PBE0-D3(BJ)//ωB97X-D3(BJ) predicts that the gas-phase dissociative electron attachment e⁻ + AsH2(iPr) → AsH(iPr) + H⁻ (remark: not checked against measurements) has a minimum energy thermochemically required for the reaction at 0 K of 2.41 eV.

r2SCAN-D4//ωB97X-D3(BJ) gives the gas-phase dissociative ionization e⁻ + IrMeCl → IrMe⁺ + Cl + 2 e⁻ (remark: not checked against measurements; a ground state's spin is unsure) a minimum energy thermochemically required for the reaction at 0 K of 11.76 eV.